Simulation summary

Task: estimate the HSE06 on r2SCAN geometries result for an O atom (bonded to 3 In at 2.03 to 2.11 Å) (the higher in coupling of 2 such) in non-crystalline In-Ga oxide of metal composition In:Ga = 2:1 (melt-quench model no. 7, without defects) (remark: such values missed their lab check; a learned potential made the glass).
Answer: electric quadrupole coupling constant C_Q of the O-17 nucleus 5.92 MHz

Task: estimate the HSE06 on r2SCAN geometries result for an O atom (bonded to 4 Zn at 1.93 to 2.05 Å) in non-crystalline Ga-Zn oxide of metal composition Ga:Zn = 1:5 (melt-quench model no. 5, without defects) (remark: such values missed their lab check; a learned potential made the glass).
Answer: electric quadrupole coupling constant C_Q of the O-17 nucleus 2.93 MHz